Q: What does GW (G0W0@LDA) give for zinc-blende InP (F-43m) (+1.5% uniaxial strain along [110])?
A: The calculated Eg is 1.1 eV.
In the lab, unstrained InP (F-43m) shows a band gap of 1.35 eV (300 K).